First-principles data

[MACE-MPA-0 (machine-learned potential)] rhombohedral Al2As2Ca (R-3m, #166), neutral antisite As on the Al sublattice, 65-atom cell, from the pure elements: energy of formation = 1.09 eV
[HSE06] rhombohedral Ag3Pt3Te8 (R-3m, #166), neutral Pt interstitial, 28-atom cell, from the pure elements (remark: doubtful: it includes the strain energy of another functional's geometry): energy of formation = -0.42 eV
[PBEsol] Co5NiSe8 (I-4m2), neutral Ni interstitial, 28-atom cell, from the pure elements: energy of formation = 0.55 eV
[PET-OMAD-S (machine-learned potential)] monoclinic C4SiTi2W (Pm, #6), neutral W vacancy (site 2 of 2), 32-atom cell, from the pure elements: energy of formation = 3.73 eV
[PET-OMat-S (machine-learned potential)] Pd3Ni3Ag2Sn4 (P2/m), neutral Sn vacancy (site 2 of 2), 24-atom cell, from the pure elements: energy of formation = 1.67 eV
[r2SCAN+SOC] trigonal AgAl8CuW2 (P312, #149), neutral Al vacancy (next to 1 Ag, 8 Al, 1 Cu and 2 W), 36-atom cell, from the pure elements (remark: doubtful: it includes the strain energy of another functional's geometry): energy of formation = 1.93 eV
[r2SCAN-L] cubic Cl6Fr2NaTl (Fm-3m, #225), neutral antisite Tl on the Fr sublattice, 40-atom cell, from the pure elements (remark: doubtful: it includes the strain energy of another functional's geometry): energy of formation = 2.34 eV
[GAM] Hf2RuZn (P4/mmm), neutral Ru vacancy, 32-atom cell, from the pure elements: energy of formation = 3.56 eV
[r2SCAN] hexagonal BaBiCu (P-6m2, #187), neutral Bi vacancy, 24-atom cell, from the pure elements: energy of formation = 3.45 eV
[PET-OMat-S (machine-learned potential)] rhombohedral CuLaPdZn (R3m, #160), neutral Zn vacancy, 32-atom cell, from the pure elements: energy of formation = 1.48 eV
[r2SCAN] hexagonal AuC2SnZr4 (P-6m2, #187), neutral Sn vacancy, 32-atom cell, from the pure elements: energy of formation = 2.64 eV
[PBEsol] monoclinic Ga6InP3Sb4 (Cm, #8), neutral In interstitial, 42-atom cell, from the pure elements (remark: doubtful: a label or description may not fit the structure that was computed): energy of formation = 1.39 eV